Relaxed structures from a DFT study of interstitial H in amorphous In-Ga oxide (In:Ga = 2:1)

They can include metastable forms and reference structures, such as a clean host or a free molecule. Learned potentials proposed many of the starting structures, and made any amorphous part.

A periodic cell (Ga24HIn48O108, charge +1), relaxed in HSE06:
181
Lattice="13.2038 0 0 0 13.2038 0 0 0 13.2038" pbc="T T T"
O 11.857 0.479 -0.001
O 11.037 3.139 0.009
In 4.104 5.526 0.027
O 0.175 5.657 0.18
In 7.216 9.111 0.184
In 2.446 1.43 0.264
In 7.671 5.454 0.27
In 5.492 2.463 0.428
O 8.833 0.643 0.524
Ga 4.682 10.895 0.584
O 10.165 5.69 0.682
O 2.903 10.359 0.714
O 5.773 4.446 0.754
In 12.451 10.135 0.825
In 10.236 7.721 0.873
Ga 12.243 2.007 0.955
O 8.413 3.628 1.031
In 10.418 12.607 1.121
O 12.173 8.157 1.238
Ga 1.878 11.831 1.198
Ga 2.844 8.616 1.3
O 3.606 2.614 1.542
O 6.183 0.907 1.638
In 0.049 6.521 2.021
O 6.767 6.504 1.965
O 2.61 0.096 2.077
O 3.764 5.329 2.095
In 10.1 4.199 2.199
O 11.023 10.88 2.216
O 0.565 11.088 2.188
O 7.295 9.369 2.286
O 5.049 11.19 2.372
O 11.769 0.511 2.5
O 11.907 3.003 2.544
O 1.469 8.061 2.46
O 4.118 8.384 2.606
In 8.009 1.041 2.706
Ga 5.647 5.209 2.693
O 8.853 12.385 2.689
Ga 2.821 3.747 2.835
O 9.6 8.218 2.82
In 4.774 13.138 2.917
O 11.734 5.553 3.027
In 9.086 10.364 2.957
Ga 7.955 7.371 3.067
O 1.455 5.223 3.235
O 9.434 2.347 3.43
O 1.434 2.546 3.357
O 8.886 5.669 3.5
O 6.665 3.948 3.62
In 3.061 6.788 3.585
In 12.409 12.055 3.612
In 5.57 9.54 3.669
Ga 2.017 0.882 3.769
Ga 11.088 1.621 3.873
In 13.122 3.97 4.106
O 4.882 6.039 4.239
In 0.862 9.201 4.179
O 6.317 0.662 4.259
O 3.842 3.409 4.395
O 3.544 0.219 4.579
In 10.672 6.436 4.613
O 7.075 8.046 4.586
O 12.562 10.426 4.798
O 0.812 13.129 4.771
In 5.718 2.576 4.87
Ga 8.037 4.553 4.881
O 12.373 7.888 4.937
O 9.678 10.358 4.964
O 6.662 10.944 4.998
O 11.223 13.189 5.024
O 2.417 10.277 5.058
O 1.998 7.614 5.194
O 12.036 2.502 5.279
O 12.203 5.24 5.617
Ga 5.702 6.91 5.607
O 4.819 8.571 5.593
Ga 11.224 9.292 5.556
Ga 6.819 12.67 5.659
O 9.6 4.945 5.815
O 7.505 3.014 5.937
In 7.934 9.487 5.924
O 8.433 0.32 5.951
O 9.838 7.881 6.005
O 7.113 5.771 6.129
In 2.445 12.133 6.108
O 1.396 4.52 6.192
In 0.482 6.555 6.172
In 3.392 4.179 6.282
Ga 3.206 9.083 6.322
In 9.982 12.144 6.345
In 12.701 0.711 6.436
O 4.924 2.819 6.875
In 11.101 3.911 6.885
O 4.635 5.753 6.944
Ga 8.354 1.835 7.159
O 11.23 10.2 7.187
O 8.488 11.04 7.338
O 5.957 13.065 7.277
O 3.061 0.528 7.401
In 8.797 6.546 7.37
O 3.333 10.646 7.42
O 0.738 12.334 7.463
O 10.113 2.253 7.593
Ga 4.705 1.146 7.745
O 0.584 1.93 7.723
O 2.737 7.953 7.745
In 6.23 4.456 7.768
O 7.747 8.444 7.754
Ga 0.954 3.717 7.9
O 11.294 12.936 7.865
O 0.03 7.22 8.056
O 10.101 5.184 8.343
O 12.575 4.389 8.42
O 2.639 4.217 8.534
In 9.707 9.582 8.501
O 7.492 3.044 8.585
In 12.526 11.254 8.578
O 8.302 0.566 8.7
In 3.779 6.36 8.771
In 1.591 0.458 8.928
O 7.456 5.776 8.887
In 7.243 11.935 8.85
Ga 1.361 8.15 8.959
O 5.755 10.434 9.078
Ga 3.939 10.73 9.114
In 11.759 6.181 9.225
In 10.351 1.062 9.337
O 10.174 7.718 9.264
Ga 6.811 8.877 9.358
O 4.892 1.703 9.535
O 0.606 9.71 9.521
O 5.284 7.684 9.615
O 5.032 4.854 9.692
In 8.852 4.427 9.854
O 8.256 10.292 9.909
O 11.125 10.363 9.923
O 3.136 12.327 9.911
In 7.133 1.707 10.122
O 2.421 7.163 10.212
In 3.534 3.368 10.342
O 1.854 1.956 10.392
O 0.133 12.323 10.376
O 12.076 1.428 10.544
Ga 6.395 6.172 10.528
O 9.211 2.515 10.637
O 3.267 9.877 10.621
O 7.593 7.793 10.698
O 6.544 12.89 10.668
O 12.826 7.029 10.858
O 10.107 12.844 10.883
O 10.273 5.731 10.999
Ga 9.38 7.439 10.995
In 12.29 9.024 11.021
In 4.498 0.152 11.074
Ga 0.254 2.32 11.225
In 1.64 11.094 11.217
O 0.043 4.179 11.325
In 4.183 8.245 11.443
In 9.62 10.85 11.431
O 7.534 4.948 11.455
Ga 11.876 12.935 11.519
In 1.373 6.308 11.8
O 2.805 4.693 11.873
O 10.386 8.667 12.021
O 4.028 1.912 12.133
O 5.382 6.654 12.088
O 6.947 1.829 12.219
H 0.53 4.185 12.174
O 0.483 9.779 12.379
In 11.556 5.037 12.49
In 9.097 2.429 12.698
O 11.267 11.295 12.697
O 1.921 12.64 12.755
In 7.147 12.889 12.82
O 5.295 9.444 12.879
O 8.106 10.987 12.93
O 5.053 12.452 12.932
O 0.623 2.292 13.123
O 2.857 7.432 13.072
O 8.366 7.474 13.167
